Q: What does EAM (force field) give for Co1 Cu5 Ni6 Pt2 (Cm) (remark: doubtful: the cell and its end members may not have kept one structure)?
A: The energy of mixing ΔE_mix (reference states: Cu₅Co₃Ni₆ and Cu₅Pt₃Ni₆, both in space group Cm) is -10.05 meV atom⁻¹.